DFT results

AgCuHgGeSe4 [I-4], +1% biaxial strain in the (100) plane, other dimensions held / HSE06 / calculated minimum direct band gap: 0.374 eV
BaFeZnF6 [P312] / rMS-RPBEl / magnetic moment per atom: 0.44 μB/atom
Cd4PbS4Se [R3m] / SG4 / directionally averaged hole effective mass (harmonic mean): 0.400 m_e
hexagonal LiO [P63/mmc], +1.6% biaxial strain in the (0001) plane / PBEsol (remark: doubtful) / c-axis κ_lat at 300 K: 3.832 W/m·K
Ba2PoTe [P4/mmm] / optPBE-vdW / mixing enthalpy with respect to Fm-3m BaPo and Fm-3m BaTe: 3.511 meV/atom
SrNi2Sb2 [P-3m1] / PET-OMat-S (machine-learned potential) / compression modulus: 62 GPa
LiZrRhPb [F-43m] / MS2 / cell volume per atom: 17.1 A^3/atom
Be3ZnTe4 [P-43m] / r²SCAN / calculated minimum direct band gap: 2.258 eV
NaLiHg2I6 [Cm] / PET-OMat-S (machine-learned potential) / transverse sound velocity vt of the polycrystalline aggregate: 0.943 km/s / elastic-constant Debye temperature TD: 91.29 K
Au2AgAl [Immm] / HSE06 / cell volume per atom: 16.9 A^3/atom
RbZnP [P63/mmc] / PBEsol (remark: doubtful) / static dielectric constant ε0: 12.1
CsK3Au2BiSb [Pm] / PBEsol (remark: doubtful) / static dielectric constant ε0: 14.4